Calculated properties

Compound	Symmetry	Theory	Remark	Result
Al5N2AsSb2	R3m	HSE06	-	volume 18.3 Å³ per atom
ScSbS3	R3c	r2SCAN	-	lowest optical phonon at the zone centre (negative if imaginary) 64.90 cm⁻¹; mean electronic relative permittivity 8.363; long-wavelength refractive index (mean over directions) 2.892
ScCuSn	P63mc	LDA	-	density of states within about 0.2 eV of the Fermi level 0.205 states/eV per atom
V7Pt	I4/mmm	r2SCAN+SOC	-	formation energy -0.28 eV per atom
LaNi2Si2	I4/mmm	HSE06	without LO-TO splitting	highest zone-center phonon frequency 325 cm⁻¹
FeNbVO6	P1	PBEsol	-	computed band gap 0.00 eV
chalcopyrite LiInS2	-	PET-OMat-S+D3(BJ) (machine-learned potential)	-	lowest optical phonon at the zone centre (negative if imaginary) 83.75 cm⁻¹
CdGaAlSe3Te	P1	r2SCAN	without LO-TO splitting	highest zone-center phonon frequency 356 cm⁻¹